DFT results

* Mg5Ga4Al in P4/mmm: DFT-r2SCAN states at the Fermi level 0.34 per eV per atom
* V2Cr13 in P-1: DFT-r2SCAN states at the Fermi level 0.51 per eV per atom
* Zr2AuGe2 in P4/mbm: DFT-r2SCAN states at the Fermi level 0.33 per eV per atom
* Ca4BiSbN in I4mm: r2SCAN+rVV10 states at the Fermi level 0.40 per eV per atom
* ThNb3O9 in P21/m: DFT-r2SCAN states at the Fermi level 0.10 per eV per atom
* HfTi2 in P-62m: DFT-r2SCAN states at the Fermi level 0.77 per eV per atom
* BaPtGe2 in Cmcm: DFT-r2SCAN states at the Fermi level 0.34 per eV per atom
* CaCuP2 in Cmcm: DFT-r2SCAN states at the Fermi level 0.25 per eV per atom
* La8RhAl2 in Immm: DFT-r2SCAN states at the Fermi level 0.98 per eV per atom
* Mg5Au in Cmmm: DFT-r2SCAN states at the Fermi level 0.30 per eV per atom
* Ta2WTe4Se2 in P3m1: r2SCAN+rVV10 states at the Fermi level 0.28 per eV per atom
* SnTe3 in Cmcm: r2SCAN+rVV10 states at the Fermi level 0.59 per eV per atom